First-principles data

formula	symmetry	system	method	remark	resistivity of a 5 nm wide square wire at 295 K [μΩ-cm]	resistivity of a 10 nm wide square wire at 295 K [μΩ-cm]	resistivity of a 20 nm wide square wire at 295 K [μΩ-cm]
hexagonal close-packed Re	-	(10-11)-oriented single crystal, current direction [-12-10], completely diffuse boundary scattering at the surfaces	PBEsol + a Boltzmann size-effect model	not checked against measurements; the lattice has imaginary phonons at 295 K in one or more functionals	29.4	21.5	17.6
AlB2	P6/mmm	(0001)-oriented single crystal, current direction [11-20], completely diffuse boundary scattering at the surfaces	r2SCAN + a Boltzmann size-effect model	not checked against measurements; its bulk resistivity comes from a calculation that missed its lab check	30.8	17.5	10.7